Calculated properties

Crystal  Space group  Method  Result
ordered AgIn0.5Al0.5  C2/m  r2SCAN meta-GGA  average Bader charge of Ag -0.48 e; average Bader charge of In 0.13 e; average Bader charge of Al 0.83 e
Li7USe6  R3  r2SCAN meta-GGA  average Bader charge of Li 0.88 e; average Bader charge of U 2.03 e; average Bader charge of Se -1.37 e
K2CaZr(C2O4)4·8H2O  I-4  r2SCAN+rVV10  average Bader charge of K 0.89 e; average Bader charge of Ca 1.66 e; average Bader charge of Zr 2.74 e; average Bader charge of H 0.62 e; average Bader charge of C 1.75 e; average Bader charge of O -1.26 e
Rb3K3CaBr8  R-3m  r2SCAN+rVV10  average Bader charge of Rb 0.84 e; average Bader charge of K 0.84 e; average Bader charge of Ca 1.57 e; average Bader charge of Br -0.83 e
CeHTe  P-6m2  r2SCAN meta-GGA  average Bader charge of Ce 1.70 e; average Bader charge of H -0.61 e; average Bader charge of Te -1.09 e
MnInIBr2  P2_1/m  r2SCAN+U+rVV10  average Bader charge of Mn 1.27 e; average Bader charge of In 0.64 e; average Bader charge of I -0.57 e; average Bader charge of Br -0.67 e
Nb6CoRu5  C2/m  r2SCAN meta-GGA  average Bader charge of Nb 1.07 e; average Bader charge of Co -0.63 e; average Bader charge of Ru -1.15 e
Fe4Co2SnSi  P-4m2  r2SCAN meta-GGA  average Bader charge of Fe 0.11 e; average Bader charge of Co -0.29 e; average Bader charge of Sn 0.13 e; average Bader charge of Si 0.01 e
C8H10Cu2F4N4O2  P2_1/c  r2SCAN+rVV10  average Bader charge of Cu 1.31 e; average Bader charge of C 0.58 e; average Bader charge of O -1.25 e; average Bader charge of N -1.30 e; average Bader charge of H 0.35 e; average Bader charge of F -0.77 e
UNb6Br18  R-3  r2SCAN+U  average Bader charge of U 2.23 e; average Bader charge of Nb 1.24 e; average Bader charge of Br -0.54 e
Pd4Cu3Sb2  C2/m  r2SCAN meta-GGA  average Bader charge of Pd -0.34 e; average Bader charge of Cu 0.18 e; average Bader charge of Sb 0.40 e
Cu4CrSe4  I-42m  r2SCAN meta-GGA  average Bader charge of Cu 0.43 e; average Bader charge of Cr 1.08 e; average Bader charge of Se -0.70 e
Ni4AuIn  F-43m  r2SCAN meta-GGA  average Bader charge of Ni -0.08 e; average Bader charge of Au -0.50 e; average Bader charge of In 0.83 e
MgCdInCl5  C2/c  r2SCAN+rVV10  average Bader charge of Mg 1.75 e; average Bader charge of Cd 1.18 e; average Bader charge of In 0.82 e; average Bader charge of Cl -0.75 e
C19H17ClO  P2_1  r2SCAN+rVV10  average Bader charge of C 0.02 e; average Bader charge of H 0.06 e; average Bader charge of O -1.16 e; average Bader charge of Cl -0.26 e
Li3Cu2Ge2  R-3m  r2SCAN meta-GGA  average Bader charge of Li 0.85 e; average Bader charge of Cu -0.45 e; average Bader charge of Ge -0.83 e
Mn  Cmcm  r2SCAN meta-GGA  average Bader charge of Mn 0.00 e
SrLaMg  I4mm  r2SCAN meta-GGA  average Bader charge of Sr 0.99 e; average Bader charge of La 0.02 e; average Bader charge of Mg -1.01 e
GdVO4  P4/nbm  r2SCAN meta-GGA  average Bader charge of Gd 2.25 e; average Bader charge of V 2.30 e; average Bader charge of O -1.14 e
L12 ZrRh3  -  r2SCAN meta-GGA  average Bader charge of Zr 1.76 e; average Bader charge of Rh -0.59 e
ordered W0.75Mo0.25TeSe  P3m1  r2SCAN+rVV10  average Bader charge of W 0.86 e; average Bader charge of Mo 1.10 e; average Bader charge of Te -0.34 e; average Bader charge of Se -0.58 e
NbFe3B2  Cmmm  r2SCAN meta-GGA  average Bader charge of Nb 1.24 e; average Bader charge of Fe 0.03 e; average Bader charge of B -0.66 e
LuCuSn  P63/mmc  r2SCAN meta-GGA  average Bader charge of Lu 1.59 e; average Bader charge of Cu -0.56 e; average Bader charge of Sn -1.03 e
InNpBr4  C2/c  r2SCAN+U  average Bader charge of In 0.77 e; average Bader charge of Np 2.00 e; average Bader charge of Br -0.69 e
SrZnSn  P6_3/mmc  r2SCAN meta-GGA  average Bader charge of Sr 1.41 e; average Bader charge of Zn -0.24 e; average Bader charge of Sn -1.16 e
K3Na2HgF9  P-3m1  r2SCAN meta-GGA  average Bader charge of K 0.90 e; average Bader charge of Na 0.89 e; average Bader charge of Hg 1.77 e; average Bader charge of F -0.70 e
DyHoNBr3  C2/m  r2SCAN+rVV10  average Bader charge of Dy 2.00 e; average Bader charge of Ho 1.93 e; average Bader charge of N -1.80 e; average Bader charge of Br -0.71 e
Rh3SeI7  P3m1  r2SCAN+rVV10  average Bader charge of Rh 0.30 e; average Bader charge of Se -0.12 e; average Bader charge of I -0.11 e
K2LiTa6O12(PO4)3  P1  r2SCAN meta-GGA  average Bader charge of K 0.93 e; average Bader charge of Li 0.92 e; average Bader charge of Ta 3.09 e; average Bader charge of P 3.90 e; average Bader charge of O -1.38 e
Ag2RhF6  P2_1/c  r2SCAN meta-GGA  average Bader charge of Ag 0.95 e; average Bader charge of Rh 1.85 e; average Bader charge of F -0.63 e
AlV3O6  C2  r2SCAN+U  average Bader charge of Al 2.57 e; average Bader charge of V 1.91 e; average Bader charge of O -1.38 e
C26H24N2O4  P-1  r2SCAN+rVV10  average Bader charge of C 0.19 e; average Bader charge of H 0.11 e; average Bader charge of O -1.25 e; average Bader charge of N -1.35 e